{"formula": "ordered Ta0.5Nb0.5Co3", "sg": "P4/mmm, tetragonal", "xc": "LDA", "heat of formation [eV per atom]": -0.29}